{"formula": "a free-standing (100) film of 6 cation layers cut from polar orthorhombic (Pca21) HfO2", "case": "polar axis c, 1×2 cell, bare, doped with 1 Si for Hf per 51 Å² cell, dopants in the middle layers", "xc": "r²SCAN+rVV10", "remark": "not checked against measurements; includes the doped film's leaving its phase", "average change in bond vectors upon doping, cation layer 1 counted inward from the surface, mean over both sides [angstrom]": 0.39, "average change in bond vectors upon doping, cation layer 2 counted inward from the surface, mean over both sides [angstrom]": 0.58, "average change in bond vectors upon doping, cation layer 3 counted inward from the surface, mean over both sides [angstrom]": 0.70}
{"formula": "Pca2_1 Hf0.5Zr0.5O2 (001) slab in vacuum (6 cation layers)", "case": "polar c axis, alternate Hf and Zr layers, 1 × 2 in-plane cell, OH⁻/H⁺ passivation (2 of each, OH⁻ on the positive face, H⁺ on the negative face), 1 Mg-for-Hf substitution and 1 O vacancy per 53 Å² cell, dopants in the outermost cation plane at the positive face", "xc": "r²SCAN+rVV10", "remark": "not checked against measurements", "average bond-vector change from doping in cation layer 1, counting from the positively polarized face [angstrom]": 0.48, "average bond-vector change from doping in cation layer 2, counting from the positively polarized face [angstrom]": 0.13, "average bond-vector change from doping in cation layer 3, counting from the positively polarized face [angstrom]": 0.05, "average bond-vector change from doping in cation layer 4, counting from the positively polarized face [angstrom]": 0.02, "average bond-vector change from doping in cation layer 5, counting from the positively polarized face [angstrom]": 0.01, "average bond-vector change from doping in cation layer 6, counting from the positively polarized face [angstrom]": 0.00}
{"formula": "a free-standing (010) film of 6 cation layers cut from polar orthorhombic (Pca21) HfO2", "case": "polar axis c, 2×1 cell, bare, doped with 2 N for O and 1 O vacancy per 53 Å² cell, dopants in the middle layers", "xc": "r²SCAN+rVV10", "remark": "not checked against measurements; the doped film is only metastable", "mean Δ bond vector, doped vs undoped, cation layer 1 from the face with the higher undoped vacuum level [angstrom]": 0.34, "mean Δ bond vector, doped vs undoped, cation layer 2 from the face with the higher undoped vacuum level [angstrom]": 0.82, "mean Δ bond vector, doped vs undoped, cation layer 3 from the face with the higher undoped vacuum level [angstrom]": 0.44, "mean Δ bond vector, doped vs undoped, cation layer 4 from the face with the higher undoped vacuum level [angstrom]": 0.11, "mean Δ bond vector, doped vs undoped, cation layer 5 from the face with the higher undoped vacuum level [angstrom]": 0.04, "mean Δ bond vector, doped vs undoped, cation layer 6 from the face with the higher undoped vacuum level [angstrom]": 0.02}
{"formula": "unsupported (110) slab of rutile TiO2 (space group P42/mnm) containing 6 cation layers", "case": "2×1 cell with bare faces: 1 Al substituted for Ti, 1 H_i, 38 Å² cell, dopant layer = outermost cation layer", "xc": "r²SCAN+rVV10", "remark": "not checked against measurements", "mean change on doping in the bond vectors of cation layer 1, counted from the face near the dopants [angstrom]": 0.16, "mean change on doping in the bond vectors of cation layer 2, counted from the face near the dopants [angstrom]": 0.08, "mean change on doping in the bond vectors of cation layer 3, counted from the face near the dopants [angstrom]": 0.04, "mean change on doping in the bond vectors of cation layer 4, counted from the face near the dopants [angstrom]": 0.02, "mean change on doping in the bond vectors of cation layer 5, counted from the face near the dopants [angstrom]": 0.01, "mean change on doping in the bond vectors of cation layer 6, counted from the face near the dopants [angstrom]": 0.00}
{"formula": "free-standing α-Al2O3(0001) thin film (corundum, R-3c, 7 cation layers)", "case": "Miller indices for a 4.8 × 4.8 × 13.0 Å cell, 2×2 supercell, unpassivated, 1 Ga_Al per 78 Å² cell, dopants in the central layers", "xc": "r²SCAN+rVV10", "remark": "not checked against measurements", "average change in bond vectors upon doping, cation layer 1 counted inward from the surface, mean over both sides [angstrom]": 0.00, "average change in bond vectors upon doping, cation layer 2 counted inward from the surface, mean over both sides [angstrom]": 0.01, "average change in bond vectors upon doping, cation layer 3 counted inward from the surface, mean over both sides [angstrom]": 0.01, "average change in bond vectors upon doping, cation layer 4 counted inward from the surface, mean over both sides [angstrom]": 0.02}